BaSnF4 [P4/nmm, No. 129] / HSE06 hybrid DFT / calculated minimum vertical band gap 4.589 eV
SrTi2PbO6 [P4/mmm, No. 123], at 2 GPa / HSEsol / calculated minimum vertical band gap 3.329 eV